Computed values

With r2SCAN with HSE06 band edges, we obtain for AlAs(110) with a CoSi overlayer (remark: this method failed a lab check: a barrier's change between two contacts on one III–V crystal; this method failed a lab check: a barrier's change between two nitrides or other such compounds on Si or Ge) a Schottky barrier height for electrons of 0.970 eV and a Schottky barrier height for holes of 1.02 eV. Calculations on ordered Mg$_{0.5}$Hg$_{0.5}$Se [I$\bar{4}$2d] with DFT-HSE06 yield a smallest vertical energy difference, up to 5 eV, between the electron band and the next band near the conduction band edge in HSE06 of 2.12 eV. Calculations on RbAlF$_{4}$(001) deposited on Li$_{3}$P(0001) with r2SCAN+rVV10 yield a work of separation of 0.313 J m⁻², a shortest nearest-neighbour distance across the interface of 2.03 Å and an interfacial dipole of -2.65 eV. With DFT-r2SCAN, we obtain for a Mg$_{3}$Ru/a-HfO$_{2}$ gate stack (remark: a learned potential made the glass) a work function Φ of the detached electrode of 3.35 eV. With r2SCAN+rVV10, we obtain for Cu(111) deposited on Ag$_{4}$SiO$_{4}$(101) (remark: this method failed a lab check: work of separation) a work of separation of 1.77 J m⁻². With r2SCAN+rVV10 with HSE06 band edges, we obtain for the Pt(111)/LaVO$_{4}$(001) contact (remark: this method failed a lab check: a barrier's change between two metals on one substrate) a Schottky barrier height for electrons of 1.60 eV and a Schottky barrier height for holes of 3.51 eV. With r2SCAN+rVV10, we obtain for SrCO$_{3}$(101) deposited on GeAsSe(001) a work of separation of 0.248 J m⁻², a shortest nearest-neighbour distance across the interface of 3.04 Å and an interfacial dipole of -0.179 eV. Calculations on an InF$_{3}$(01$\bar{1}$2)/rhombohedral MoS$_{2}$(0001) junction with r2SCAN+rVV10 with HSE06 band edges yield a valence band offset (InF$_{3}$ relative to MoS$_{2}$) of -4.79 eV and a conduction band offset (InF$_{3}$ relative to MoS$_{2}$) of 0.239 eV.